r²SCAN run on Mg₂ZnSb₂ (space group No. 156) finished: band-gap shift per unit pressure = 16.8 meV/GPa, calculated ∂Eg/∂(ln V) = -0.82 eV, calculated direct band gap deformation potential ∂Eg,dir/∂ln V = -3.45 eV, bulk modulus = 48.8 GPa
r²SCAN run on Nb₂Pd₂Pt (space group No. 71) finished: average imaginary part of the interband relative permittivity (800–2500 nm) = 38
r²SCAN run on Pd₂AgZn₃ (space group No. 123) finished: Pd–Zn nearest-neighbor distance = 2.63 Å, Ag–Zn nearest-neighbor distance = 2.76 Å
r²SCAN run on CaLa₃Pd₈ (space group No. 160) finished: reflectance at a wavelength of 450 nm = 51 %, reflectance at a wavelength of 550 nm = 49 %, reflectance at a wavelength of 633 nm = 55 %, reflectance at a wavelength of 650 nm = 55 %